Computed values

Task: estimate the PBEsol+D3(BJ) result for N substituting for O (N_{O}) (next to 4 Ga) in Ga5MgO8 [F-43m, No. 216] (doped with 12.5% nitrogen).
Answer: density of states within about 0.4 eV of the Fermi level 0.000 states/eV per atom

Task: estimate the HSE06 result for P substituting for Pt (P_{Pt}) in moncheite (platinum ditelluride) (on 1 of 9 sublattice sites) (remark: doubtful).
Answer: density of states within about 0.4 eV of the Fermi level 0.278 states/eV per atom

Q: What does r2SCAN give for Al substituting for Ge (Al_{Ge}) (site 1 of 3) in Ge4Nb3Ti3 [C2, No. 5] (on 1 of 12 sublattice sites)?
A: The density of states within about 0.4 eV of the Fermi level is 0.432 states/eV per atom.

Task: estimate the PBEsol result for a neutral O interstitial in SrW4O12 [Im-3m] (34-atom cell).
Answer: density of states within about 0.4 eV of the Fermi level 0.368 states/eV per atom

Task: estimate the AM05 result for Al3NbTi2 [Cmmm, No. 65].
Answer: density of states within about 0.4 eV of the Fermi level 0.708 states/eV per atom

Task: estimate the HSE06 result for neutral P on the Cu site (P_{Cu}) in Cu4La3O2P4 [I4/mmm, No. 139] (26 atoms per supercell).
Answer: density of states within about 0.4 eV of the Fermi level 0.122 states/eV per atom

Task: estimate the r2SCAN result for a neutral Ag vacancy in Ba4PtAg2 [P-1] (35-atom cell).
Answer: density of states within about 0.4 eV of the Fermi level 0.618 states/eV per atom

Q: What does HISS give for a neutral Mo-on-V antisite (next to 8 Mo and 6 V) in V3Mo2Pd [P4/mmm] (24-atom cell)?
A: The density of states within about 0.4 eV of the Fermi level is 0.683 states/eV per atom.

Q: What does HSE06 give for HfOZr2 [Pnna, No. 52]?
A: The density of states within about 0.4 eV of the Fermi level is 0.366 states/eV per atom.

Q: What does r2SCAN give for Sr3Rh2Zn [R-3c]?
A: The density of states within about 0.4 eV of the Fermi level is 0.430 states/eV per atom.

Task: estimate the HSE06 result for a neutral La vacancy defect (Vac_{La}) (next to 10 Pt and 8 Zn) in La2Pt5Zn5 [Pmmm, No. 47] (24 atoms per supercell).
Answer: density of states within about 0.4 eV of the Fermi level 0.335 states/eV per atom

Task: estimate the r2SCAN+SOC result for Ca2Ga4GeLaSi3Y [Cm, No. 8].
Answer: density of states within about 0.4 eV of the Fermi level 0.336 states/eV per atom